Calculated properties

We ran HSE on Cd-site Al in ordered Mg0.75Cd0.25Te (#215) (atomically ordered alloy) and found that its nearest-neighbour Al–Te distance, charge state +1 is 2.64 Å and its off-center distance of the Al dopant, charge state +1 is 0.01 Å.